Calculated properties

With r2SCAN + transition-state theory with a kT/h prefactor, we obtain for an O vacancy near the a-Al₂O₃/ZnO(112̄0) interface (5.3 Å into the amorphous Al2O3 from interface 1, total charge +1, reaction: H in the O vacancy → the vacancy + H on a nearby anion) (remark: one path at one site in one model; the products have a lower arrangement; not checked against measurements) a log10 of the backward rate constant in s⁻¹, including ZPE correction, at 125 °C of 0.2 and a log10 of the backward rate constant in s⁻¹, including ZPE correction, at 400 °C of 5.6.
With r2SCAN + transition-state theory with a kT/h prefactor, we obtain for a Si dangling bond (backed by three O) near the interface of SiO2 on Si(001) (model 2) (2.6 Å into the amorphous SiO2 from interface 1, total charge 0, reaction: Si-H + H2O → Si-OH + H2) (remark: one path at one site in one model; the products have a lower arrangement; not checked against measurements) a log10 of the backward rate constant in s⁻¹, including ZPE correction, at 125 °C of -20.7 and a log10 of the backward rate constant in s⁻¹, including ZPE correction, at 400 °C of -6.7.
Calculations on an N dangling bond (backed by three Ga) near the interface of SiO2 on the polar faces of GaN (1.0 Å into the GaN from interface 2, the N face, (000-1), of GaN against SiO2, total charge 0, reaction: N• + H2 → N-H + H) with HSE06 + transition-state theory with a kT/h prefactor (remark: one path at one site in one model; the products have a lower arrangement; not checked against measurements) yield a log10 of the backward rate constant in s⁻¹, including ZPE correction, at 125 °C of 0.6 and a log10 of the backward rate constant in s⁻¹, including ZPE correction, at 400 °C of 5.9.
With r2SCAN + transition-state theory with a kT/h prefactor, we obtain for an O vacancy near the interface of amorphous Al2O3 on amorphous In3GaZn2O8 (6.6 Å into the amorphous In3GaZn2O8 from interface 2, total charge 0, reaction: the O vacancy + H2 → 2 H on its cations) (remark: one path at one site in one model; the H2 is bound to the site; an end point may not be fully relaxed; more than one step, with one saddle converged; not checked against measurements) a log10 of the backward rate constant in s⁻¹, including ZPE correction, at 125 °C of 0.7 and a log10 of the backward rate constant in s⁻¹, including ZPE correction, at 400 °C of 5.9.
With HISS + transition-state theory with a kT/h prefactor, we obtain for an O vacancy near the interface of monoclinic HfO2(001) on amorphous SiO2 (6.0 Å into the amorphous SiO2 from interface 1, total charge 0, reaction: Si-Si + H2 → Si-H + H-Si) (remark: one path at one site in one model; an end point may not be fully relaxed; not checked against measurements) a log10 of the backward rate constant in s⁻¹, including ZPE correction, at 125 °C of -20.3 and a log10 of the backward rate constant in s⁻¹, including ZPE correction, at 400 °C of -6.5.
Calculations on a regular Al-O bond near the interface of Al2O3 on cation-terminated In0.5Ga0.5As(001) (1.3 Å into the amorphous Al2O3 from interface 1, the upper cation-terminated (001) face of In0.5Ga0.5As against Al2O3, total charge 0, reaction: among the atoms of Al-O + H2, a step that breaks Ga-O, O-Al, O-Al and H-H and forms Ga-H, In-O and O-H) with r2SCAN + transition-state theory with a kT/h prefactor (remark: one path at one site in one model; a more direct path may be much lower; not checked against measurements) yield a log10 of the backward rate constant in s⁻¹, including ZPE correction, at 125 °C of 1.3 and a log10 of the backward rate constant in s⁻¹, including ZPE correction, at 400 °C of 6.3.
With HSE06 + transition-state theory with a kT/h prefactor, we obtain for a Si dangling bond (backed by three Si) near the interface of HfO2 on Si(001) (0.7 Å into the Si from interface 2, the lower (001) face of Si against HfO2, total charge 0, reaction: Si• + HCl → Si-Cl + H) (remark: one path at one site in one model; the bonds that change differ from those named; the released atom ends up bonded, not free; an end point may not be fully relaxed; the products have a lower arrangement; not checked against measurements) a log10 of the backward rate constant in s⁻¹, including ZPE correction, at 125 °C of -0.2 and a log10 of the backward rate constant in s⁻¹, including ZPE correction, at 400 °C of 5.4.
Calculations on a threefold-coordinated Si atom bonded to two Ge and one Si close to the interface between a HfO₂/SiO₂ bilayer and Si₀.₇₅Ge₀.₂₅(001) epitaxially strained to Si (0.6 Å into the Si0.75Ge0.25 from interface 4, the lower (001) face of Si0.75Ge0.25 against SiO2, total charge 0, reaction: Si-H → bare Si + H on a nearby anion) with r2SCAN + transition-state theory with a kT/h prefactor (remark: one path at one site in one model; the products have a lower arrangement; the same calculation in HSE06 missed its lab check) yield a log10 of the backward rate constant in s⁻¹, including ZPE correction, at 125 °C of 8.5 and a log10 of the backward rate constant in s⁻¹, including ZPE correction, at 400 °C of 10.5.
With RPBE + transition-state theory with a kT/h prefactor, we obtain for a Si dangling bond (backed by three O) near the interface of SiO2 on Si0.75Ge0.25(001) strained to Si (3.6 Å into the amorphous SiO2 from interface 2, total charge 0, reaction: Si-H + HF → Si-F + H2) (remark: one path at one site in one model; the products have a lower arrangement; not checked against measurements) a log10 of the backward rate constant in s⁻¹, including ZPE correction, at 125 °C of -18.2 and a log10 of the backward rate constant in s⁻¹, including ZPE correction, at 400 °C of -5.3.
With RPBE + transition-state theory with a kT/h prefactor, we obtain for a regular Zn-O bond near the interface of amorphous SiO2 on amorphous InGaZnO4 (model 2) (0.1 Å into the amorphous SiO2 from interface 1, total charge 0, reaction: Zn-O + H2O → Zn-OH + H-O) (remark: one path at one site in one model; no saddle lies above both ends; not checked against measurements) a log10 of the backward rate constant in s⁻¹, including ZPE correction, at 125 °C of 4.6 and a log10 of the backward rate constant in s⁻¹, including ZPE correction, at 400 °C of 8.2.
Calculations on an O vacancy near the interface of amorphous SiO2 on monolayer MoS2 (2.5 Å into the amorphous SiO2 from interface 1, total charge 0, reaction: Si-Si + H2O → Si-OH + H-Si) with r2SCAN+rVV10 + transition-state theory with a kT/h prefactor (remark: one path at one site in one model; not checked against measurements) yield a log10 of the backward rate constant in s⁻¹, including ZPE correction, at 125 °C of -28.9 and a log10 of the backward rate constant in s⁻¹, including ZPE correction, at 400 °C of -11.6.
With r2SCAN+rVV10 + transition-state theory with a kT/h prefactor, we obtain for O vacancy near the amorphous Al₂O₃/amorphous InGaZnO₄ interface (6.4 Å into the amorphous InGaZnO4 from interface 1, total charge 0, reaction: the O vacancy + H2 → 2 H on its cations) (remark: one path at one site in one model; an end point may not be fully relaxed; more than one step, with one saddle converged; the path dips below its end; not checked against measurements) a log10 of the backward rate constant in s⁻¹, including ZPE correction, at 125 °C of 2.8 and a log10 of the backward rate constant in s⁻¹, including ZPE correction, at 400 °C of 7.1.
Calculations on the dangling bond of a carbon antisite (top-layer silicon site, bonded to three carbon atoms) near the polar-face 4H-SiC–SiO₂ interface of model 4 (0.9 Å into the 4H-SiC from interface 1, the Si face, (0001), of 4H-SiC against SiO2, total charge 0, reaction: C-H → bare C + H in a nearby bond) with r2SCAN + transition-state theory with a kT/h prefactor (remark: one path at one site in one model; the products have a lower arrangement; the same calculation in HSE06 missed its lab check) yield a log10 of the backward rate constant in s⁻¹, including ZPE correction, at 125 °C of 0.4 and a log10 of the backward rate constant in s⁻¹, including ZPE correction, at 400 °C of 5.7.
With r2SCAN+rVV10 + transition-state theory with a kT/h prefactor, we obtain for a Si dangling bond (backed by two N and one O) near the interface of Si4O5N2 on Si(001) (4.1 Å into the amorphous Si4O5N2 from interface 1, total charge 0, reaction: Si-Cl + H2O → Si-OH + HCl) (remark: one path at one site in one model; an end point may not be fully relaxed; not checked against measurements) a log10 of the backward rate constant in s⁻¹, including ZPE correction, at 125 °C of 2.3 and a log10 of the backward rate constant in s⁻¹, including ZPE correction, at 400 °C of 6.9.
Calculations on O vacancy near the amorphous Al₂O₃/amorphous InGa₃Zn₂O₈ interface (0.8 Å into the amorphous InGa3Zn2O8 from interface 2, total charge +2, reaction: H in the O vacancy + H on a nearby anion → the vacancy + H2) with HSE06 + transition-state theory with a kT/h prefactor (remark: one path at one site in one model; not checked against measurements) yield a log10 of the backward rate constant in s⁻¹, including ZPE correction, at 125 °C of -2.0 and a log10 of the backward rate constant in s⁻¹, including ZPE correction, at 400 °C of 4.3.
With r2SCAN+rVV10 + transition-state theory with a kT/h prefactor, we obtain for an ordinary Si-Si bond close to the interface of SiO₂ with Si₀.₅Ge₀.₅(001) coherently strained to Si (1.6 Å into the Si0.5Ge0.5 from interface 1, total charge 0, reaction: Si-Si + H2 → Si-H + H-Si) (remark: one path at one site in one model; not checked against measurements) a log10 of the backward rate constant in s⁻¹, including ZPE correction, at 125 °C of -5.1 and a log10 of the backward rate constant in s⁻¹, including ZPE correction, at 400 °C of 2.5.
With r2SCAN+rVV10 + transition-state theory with a kT/h prefactor, we obtain for O vacancy near the amorphous HfO₂/amorphous InGaZn₄O₇ interface (0.8 Å into the amorphous HfO2 from interface 2, total charge 0, reaction: the O vacancy + H2 → 2 H on its cations) (remark: one path at one site in one model; not checked against measurements) a log10 of the backward rate constant in s⁻¹, including ZPE correction, at 125 °C of 2.6 and a log10 of the backward rate constant in s⁻¹, including ZPE correction, at 400 °C of 7.1.
With HSE06 + transition-state theory with a kT/h prefactor, we obtain for a Si dangling bond (backed by three Si, a centre of the Pb family) near the interface of Si(001)/Si₂N₂O interface (0.8 Å into the Si from interface 1, total charge 0, reaction: Si• + HF → Si-F + H) (remark: one path at one site in one model; the released atom ends up bonded, not free; an end point may not be fully relaxed; not checked against measurements) a log10 of the backward rate constant in s⁻¹, including ZPE correction, at 125 °C of -9.0 and a log10 of the backward rate constant in s⁻¹, including ZPE correction, at 400 °C of 0.2.
Calculations on a regular O atom near the interface of amorphous Al2O3 on amorphous InGaZn4O7 (1.3 Å into the amorphous Al2O3 from interface 2, total charge +1, reaction: O-H → H on another O, sought towards the channel's middle) with r2SCAN + transition-state theory with a kT/h prefactor (remark: one path at one site in one model; the products have a lower arrangement; not checked against measurements) yield a log10 of the backward rate constant in s⁻¹, including ZPE correction, at 125 °C of 10.6 and a log10 of the backward rate constant in s⁻¹, including ZPE correction, at 400 °C of 11.8.
With LC-ωPBE + transition-state theory with a kT/h prefactor, we obtain for an N dangling bond (backed by two Si) near the interface of Si3N4 on the polar faces of GaN (1.8 Å into the amorphous Si3N4 from interface 2, the N face, (000-1), of GaN against Si3N4, total charge 0, reaction: among the atoms of N• + H2, a step that breaks N-H and N-H and forms N-H) (remark: one path at one site in one model; a more direct path may be much lower; an end point may not be fully relaxed; more than one step, with one saddle converged; the products have a lower arrangement; not checked against measurements) a log10 of the backward rate constant in s⁻¹, including ZPE correction, at 125 °C of 10.4 and a log10 of the backward rate constant in s⁻¹, including ZPE correction, at 400 °C of 11.7.
With r2SCAN+rVV10 + transition-state theory with a kT/h prefactor, we obtain for a threefold-coordinated Ga atom with one dangling bond and three N neighbours, near the interface between Al₂O₃ and Al₀.₂₅Ga₀.₇₅N(0001) (0.9 Å into the Al0.25Ga0.75N from interface 1, the Ga face, (0001), of Al0.25Ga0.75N against Al2O3, total charge 0, reaction: Ga• + NH3 → Ga-NH2 + H) (remark: one path at one site in one model; the released atom ends up bonded, not free; not checked against measurements) a log10 of the backward rate constant in s⁻¹, including ZPE correction, at 125 °C of 8.1 and a log10 of the backward rate constant in s⁻¹, including ZPE correction, at 400 °C of 10.3.
Calculations on an O vacancy near the interface of orthorhombic Hf₀.₅Zr₀.₅O₂(100) on amorphous SiO₂ (5.0 Å into the amorphous SiO2 from interface 1, total charge +1, reaction: Si-H-Si → Si-Si + H on a nearby anion) with r2SCAN + transition-state theory with a kT/h prefactor (remark: one path at one site in one model; the end differs between HSE06 and r2SCAN; not checked against measurements) yield a log10 of the backward rate constant in s⁻¹, including ZPE correction, at 125 °C of 10.8 and a log10 of the backward rate constant in s⁻¹, including ZPE correction, at 400 °C of 11.9.
With r2SCAN + transition-state theory with a kT/h prefactor, we obtain for near-interface Si dangling bond (back bonds: 2 Si, 1 O) in HfSiO₄ on Si(001) (0.6 Å into the Si from interface 2, the lower (001) face of Si against HfSiO4, total charge 0, reaction: Si-H → bare Si + H in a nearby bond) (remark: one path at one site in one model; the products have a lower arrangement; the same calculation in HSE06 missed its lab check) a log10 of the backward rate constant in s⁻¹, including ZPE correction, at 125 °C of 7.0 and a log10 of the backward rate constant in s⁻¹, including ZPE correction, at 400 °C of 9.6.
Calculations on a Si dangling bond back-bonded to three Si atoms near the Al₂O₃/Si(001) interface (0.9 Å into the Si from interface 1, the upper (001) face of Si against Al2O3, total charge 0, reaction: Si-H → bare Si + H in a nearby bond) with r2SCAN + transition-state theory with a kT/h prefactor (remark: one path at one site in one model; the products have a lower arrangement; the same calculation in HSE06 missed its lab check) yield a log10 of the backward rate constant in s⁻¹, including ZPE correction, at 125 °C of 8.0 and a log10 of the backward rate constant in s⁻¹, including ZPE correction, at 400 °C of 10.2.
Calculations on O vacancy near the amorphous HfO₂/amorphous In₃GaZn₂O₈ interface (1.4 Å into the amorphous HfO2 from interface 2, total charge +2, reaction: H in the O vacancy + H on a nearby anion → the vacancy + H2) with r2SCAN + transition-state theory with a kT/h prefactor (remark: one path at one site in one model; the H2 is bound to the site; an end point may not be fully relaxed; may include a change elsewhere in the stack; not checked against measurements) yield a log10 of the backward rate constant in s⁻¹, including ZPE correction, at 125 °C of 8.7 and a log10 of the backward rate constant in s⁻¹, including ZPE correction, at 400 °C of 10.6.
With HSE06 + transition-state theory with a kT/h prefactor, we obtain for O vacancy near the amorphous HfO₂/amorphous InGaZnO₄ interface (1.0 Å into the amorphous InGaZnO4 from interface 1, total charge +1, reaction: H in the O vacancy → the vacancy + H on a nearby anion) (remark: one path at one site in one model; may include a change elsewhere in the stack; the products have a lower arrangement; not checked against measurements) a log10 of the backward rate constant in s⁻¹, including ZPE correction, at 125 °C of 3.3 and a log10 of the backward rate constant in s⁻¹, including ZPE correction, at 400 °C of 7.4.
Calculations on a regular O atom near the interface of amorphous HfO2 on amorphous In2O3 (1.3 Å into the amorphous In2O3 from interface 1, total charge +1, reaction: O-H → H on another O, sought towards the channel's middle) with r2SCAN + transition-state theory with a kT/h prefactor (remark: one path at one site in one model; not checked against measurements) yield a log10 of the backward rate constant in s⁻¹, including ZPE correction, at 125 °C of 7.4 and a log10 of the backward rate constant in s⁻¹, including ZPE correction, at 400 °C of 9.9.
Calculations on O vacancy near the amorphous HfO₂/amorphous InGa₃Zn₂O₈ interface (0.2 Å into the amorphous HfO2 from interface 1, total charge 0, reaction: the O vacancy + H2 → 2 H on its cations) with r2SCAN+rVV10 + transition-state theory with a kT/h prefactor (remark: one path at one site in one model; the products have a lower arrangement; not checked against measurements) yield a log10 of the backward rate constant in s⁻¹, including ZPE correction, at 125 °C of 3.0 and a log10 of the backward rate constant in s⁻¹, including ZPE correction, at 400 °C of 7.3.
Calculations on an N dangling bond (backed by two Si) near the interface of Si3N4 on the polar faces of Al0.25Ga0.75N (2.4 Å into the amorphous Si3N4 from interface 2, the N face, (000-1), of Al0.25Ga0.75N against Si3N4, total charge 0, reaction: N• + H2 → N-H + H) with r2SCAN+rVV10 + transition-state theory with a kT/h prefactor (remark: one path at one site in one model; an end point may not be fully relaxed; the end differs between HSE06 and r2SCAN; not checked against measurements) yield a log10 of the backward rate constant in s⁻¹, including ZPE correction, at 125 °C of 4.1 and a log10 of the backward rate constant in s⁻¹, including ZPE correction, at 400 °C of 8.0.
With HISS + transition-state theory with a kT/h prefactor, we obtain for an O vacancy near the interface of Hf₀.₅Zr₀.₅O₂/SiO₂ on Si(001) (0.1 Å into the amorphous Hf0.5Zr0.5O2 from interface 2, the first interface of SiO2 with Hf0.5Zr0.5O2, total charge +1, reaction: H in the O vacancy → the vacancy + H on a nearby anion) (remark: one path at one site in one model; the products have a lower arrangement; not checked against measurements) a log10 of the backward rate constant in s⁻¹, including ZPE correction, at 125 °C of 7.0 and a log10 of the backward rate constant in s⁻¹, including ZPE correction, at 400 °C of 9.6.